Simulation summary

- Ge2W (#139): r²SCAN+SOC V/N 15.1 Å³/atom
- B4Y (#127), Ta dopant on an Y site (Ta_Y), 1-in-8 replacement: DFT-r2SCAN substitutional energy 4.06 eV